| Formula | System | Functional | Remark | Arrhenius activation energy of the reaction from the adsorbed state at 250 °C [eV] | log10 k<sub>fwd</sub> (k<sub>fwd</sub> in s⁻¹, adsorbed reactant) at 250 °C | log10 of the reverse rate constant in s⁻¹ at 250 °C | k<sub>B</sub> T² d ln k<sub>des</sub>/dT for the gaseous product at 250 °C [eV] | lg(k<sub>des</sub>/s⁻¹) for gaseous product desorption, T = 250 °C | log10 γ (γ = reaction probability per collision) at 250 °C |
|---|---|---|---|---|---|---|---|---|---|
| methyl-terminated amorphous SiO<sub>2</sub> with residual OH (2.8 Si-CH<sub>3</sub> and 1.4 OH per nm²), a model of SiOCH | reaction O-H* + Ru(EtCp)2 → O-Ru(EtCp)* + EtCpH (Ru(EtCp)2 = bis(ethylcyclopentadienyl)ruthenium) at a full inhibitor layer of (tert-butyl)(dimethylamino)dimethylsilane (bound by SiMe2(tBu)(NMe2) + H* → SiC6H15* + C2H7N; 0.7 per nm²), 1.45 nm² cell, gas at 10 Pa | transition-state theory on HSE06-D3(BJ)//r²SCAN+rVV10 | not checked against measurements; one patch of a glass that a learned potential made; the slab may have a lower form; with estimated vibrations | 2.67 | -12.5 | 8.2 | 1.17 | 8.0 | -23.5 |